LDA run on MnCoSn₂ (space group P6/mmm), 120° spin structure finished: magnetic moment = 0.0 μ_B/atom
PBEsol run on Fe₂TlTe₃ (space group Cmcm), spin spiral with a rotation angle of 90° finished: magnetic moment = 0.0 μ_B/atom
PBEsol run on Cr₂Pd₃Pt₅ (space group Pm), antiferromagnetic order between adjacent (001) planes finished: magnetic moment = 0.0 μ_B/atom
r2SCAN run on bilayer strontium ruthenate (space group I4/mmm), +1% (110) biaxial strain finished: magnetic moment = 0.3 μ_B/atom
rev-vdW-DF2 run on Mo₃VS₈ (space group P-6m2), +1.5% biaxial (0001) strain at constant perpendicular cell length finished: magnetic moment = 0.1 μ_B/atom
r2SCAN run on Fe₅BiSe₄ (space group Immm) (remark: not the ground state) finished: magnetic moment = 1.7 μ_B/atom
BLYP run on HNiOCl (space group Cm), all spins aligned parallel finished: magnetic moment = 0.5 μ_B/atom
r2SCAN run on Mn4CoPtNi4 (space group P4/m), +3% biaxial strain in the (001) plane, other dimensions held (remark: not the ground state) finished: magnetic moment = 2.0 μ_B/atom
HSE12s run on W₃FeS₄ (space group P-1) finished: magnetic moment = 0.5 μ_B/atom
PBEsol+SOC run on PuRu₂ (space group P6₃/mmc) finished: magnetic moment = 1.2 μ_B/atom
PBEsol run on Cs₂LiCrBr₆ (space group P-3m1), all spins aligned parallel finished: magnetic moment = 0.3 μ_B/atom
HSE06 run on Hf₂FeIr₃ (space group Cmmm), +1.5% strain along the [001] axis, no transverse cell relaxation finished: magnetic moment = 0.5 μ_B/atom
BEEF-vdW run on Fe₅Ge (space group P-3m1) finished: magnetic moment = 1.9 μ_B/atom
PBEsol run on Mn₃CoFe₆Ni₆ (space group I4mm), [001] axis strained uniaxially by +3% finished: magnetic moment = 1.7 μ_B/atom
r2SCAN run on MnCoSn (space group I4mm) finished: magnetic moment = 1.8 μ_B/atom [expt.: MnCoSn (Ni2In type, P63/mmc): saturation moment per atom 0.7 μB]
AM05 run on Co₂PtNi₃ (space group P3m1), -1.2% (0001) biaxial strain finished: magnetic moment = 0.9 μ_B/atom
HSE06+D3(BJ) run on nickel gallium sulfide (space group C2/m), -1.5% (001) biaxial strain finished: magnetic moment = 0.0 μ_B/atom
PBEsol run on Cr4N3 (space group I4/mmm) (remark: doubtful) finished: magnetic moment = 0.2 μ_B/atom
HLE17 run on Ba₃MnSb₂O₆ (space group P-3m1), external pressure of 9 GPa finished: magnetic moment = 0.4 μ_B/atom
r2SCAN run on ScMnFe₂C (space group P4/mmm) finished: magnetic moment = 1.5 μ_B/atom
PBEsol run on Ho2CN2O2 (space group P-3m1), at 20 GPa finished: magnetic moment = 1.1 μ_B/atom
r2SCAN run on FeRu₂ (space group I4/mmm) finished: magnetic moment = 0.0 μ_B/atom
r2SCAN+SOC run on CoSn (space group Pm-3m) finished: magnetic moment = 0.5 μ_B/atom
HSEsol run on Mn₃WO₆ (space group R-3) (remark: not the ground state) finished: magnetic moment = 1.5 μ_B/atom
PBE+U run on Co₃ZnMn₈O₁₆ (space group P-4m2) finished: magnetic moment = 0.1 μ_B/atom
HSE06 run on TiFeO₃ (space group R-3c) (remark: not the ground state) finished: magnetic moment = 0.8 μ_B/atom
r2SCAN+rVV10 run on L12 Fe₃Ga, [111] axis strained uniaxially by -2.25% finished: magnetic moment = 1.8 μ_B/atom
r2SCAN+rVV10 run on MoSn₂S₄Se₂ (space group C2/m), +2% biaxial (001) strain at constant perpendicular cell length finished: magnetic moment = 0.2 μ_B/atom
AM05 run on Mn2FeAl (space group Fm-3m) (remark: not the ground state) finished: magnetic moment = 1.8 μ_B/atom
LDA run on Pt₄Co₄Ga (space group I4/mmm) finished: magnetic moment = 0.8 μ_B/atom
MVS run on Nd₃FeSn (space group Pm-3m) (remark: doubtful) finished: magnetic moment = 1.9 μ_B/atom
LDA run on Mo₂VTe₆ (space group C2/m) finished: magnetic moment = 0.2 μ_B/atom